Simulation summary

anti-CdI2-type Ti2O (space group P-3m1) (+4.5% shear strain between [11-20] and [1-100]) was studied in r2SCAN meta-GGA, where its lowest zone-center optical phonon frequency (negative if imaginary) equals 159.2 cm⁻¹.

Within N12, GaH3 (space group Immm) is found to have a density of states N(E) averaged over approximately E_F ± 0.2 eV of 0.145 states/eV per atom.

Within DFT (PBEsol), MgCo5 (space group P-62m) is found to have a C13 of 122.3 GPa, a C33 of 345.2 GPa, a C44 of 73.31 GPa, a largest local spin magnetic moment μ_spin of 1.536 μB, a Poisson's ratio from the Hill-averaged bulk and shear moduli of 0.312 and an aggregate compressional wave velocity V_P of 5.504 km/s.

Within PBEsol+D3(BJ), AlSb (+2% uniaxial strain along [110]) is found to have a strain energy per atom of 2.801 meV atom⁻¹ and a uniaxial stress (tension positive) of 1.535 GPa.